First-principles data

| Formula | Space group | System | Method | Remark | Result |
|---|---|---|---|---|---|
| AlH₂Cl* → AlHCl* + H* on the Al-terminated D0₂₃ ZrAl₃(110) surface | - | - | rev-vdW-DF2 | this method missed its lab check | E_a from the adsorbed reactant 0.35 eV; apparent activation energy relative to the gas-phase reactant -1.79 eV |
| hydroxylated wurtzite ZnO(101̄0), with 3.0 terminal OH, 3.0 bridging OH and 3.0 H₂O per nm² of surface | - | C atom (in C5HF6O2; bonded to O and 2 C; one of 2 alike) of reacted hexafluoroacetylacetone (enol) (split into C5HF6O2 (on Zn) and H (on O)), adsorbed at a surface density of 0.75 × 10¹⁴ per cm² | r2SCAN on r2SCAN+rVV10 geometries | other products may be lower | Bader charge on C in the ground state 0.87 e |
| reaction Al(CH3)2(Cp)* → Al(CH3)(Cp)* + CH3* on Al/Cu-terminated η2-CuAl(001) (axes b < c < a) | - | - | rev-vdW-DF2 | this method puts whole depositions too far uphill | reaction energy with each species adsorbed separately -0.09 eV |
| GaN | - | K at the Ga position, -1 charge state, S = 1/2, symmetry close to Cs | r2SCAN on HSE06 geometries | - | total spin population on the Ga atoms -0.02 electrons; total spin population on the K atoms 0.04 electrons; total spin population on the N atoms 0.98 electrons |
| bare InP(110) surface | - | surface In atom (bonded to 3 P, and to In of the adsorbate; level with the adsorbate-free surface's top heavy atom) beside reacted InMe3 (split into C2H6In (on In and P) and CH3 (on P)), adsorbed at a surface density of 0.68 × 10¹⁴ per cm² | r2SCAN on r2SCAN+rVV10 geometries | other products may be lower | Bader charge on In in the ground state 0.57 e; Bader atomic charge q(In) in the core-hole final state, hole charge counted 0.70 e |
| cubic Al | Fm3̄m, No. 225 | In randomly substituted for Al, N_defects/N_sites = 25.0/100 | DFT (PBEsol) | a cell changed shape, which a film might not allow | DOS at E_F 0.45 states/(eV atom) |
| adsorbed Ti(CH₃)Cl splitting into adsorbed TiCl and adsorbed CH₃ on the Al-terminated (110) facet of Al₃Ti, precovered with 5.7 Al(CH₃) nm⁻² | - | simulation cell of 1.4 nm² in the surface plane | RPBE//rev-vdW-DF2 | this method puts whole depositions too far uphill; the layer rearranges into a lower form than its reference; the layer has a lower arrangement that the search missed; the search may have missed a lower arrangement of the layer | reaction energy with each species adsorbed separately -0.05 eV |
| α-quartz SiO2(10-10) with 7.6 vicinal silanols per nm², after adsorbing 0.8 HCl per nm² | - | reaction HCl(g) → HCl(surface, split or whole), lateral cell area of 1.31 nm² | rev-vdW-DF2//r2SCAN+rVV10 | not checked against measurements | mean reaction energy between zero coverage and this coverage -0.37 eV |
| CuAl2 | I4/mcm | C16 structure, in shear on (110) along [001], other stresses relaxed | r2SCAN meta-GGA | - | true shear stress at a shear strain of 1.4% 0.54 GPa; true shear stress at a shear strain of 3.5% 1.19 GPa; true shear stress at a shear strain of 7% 1.86 GPa; true shear stress at a shear strain of 10.5% 2.74 GPa; true shear stress at a shear strain of 14% 4.61 GPa; true shear stress at a shear strain of 17.5% 6.06 GPa |
| Pd at the coincidence interface of Mo(110) with Ru(0001) | - | one solute atom per 1.05 nm², matched at 15:16 surface cells, rotated by 24.7°, Ru strained by 3% and 0.9% | RPBE | not checked against measurements; an idealized interface, with no sites tried inside the Ru | segregation energy at the preferred site with respect to the substitutional position in bulk Mo (negative = exothermic) -0.67 eV |
| In-Ga-Zn oxide (amorphous, 3:1:1 metal atomic ratio) | - | In atom (bonded to 5 O; 3.35 Å from the defect) at interstitial H (charge -1; as H on metal; nearest metals Zn at 1.6 Å, Ga at 1.8 Å, In at 3.1 Å, In at 3.3 Å and In at 3.3 Å) | r2SCAN meta-GGA | such values missed their lab check, which had only other elements; a learned potential made the glass; usually not the lowest form at this charge | nuclear quadrupole interaction constant C_Q(¹¹⁵In) 225 MHz; η (EFG) 0.75 |
| clean a-Al₂O₃ surface | - | etch step *AlBr2 + HBr(g) → *AlBr2-Br + H (on 1 Br) (HBr splitting its H-Br bond; once the site has reacted with 2 HBr), initial Al coordination: O at 1.70, O at 1.78, O at 1.83, Br at 2.29 Å, lateral cell area 1.11 nm² | r2SCAN+rVV10 | one patch of a glass that a learned potential made; the path only exchanges a proton, and ends with the molecule whole; the reference surface relaxed to a lower form; the site starts with other ligands than the equation's | Δμ_z per cell (TS − initial surface, z pointing out of the surface) -0.11 e Å |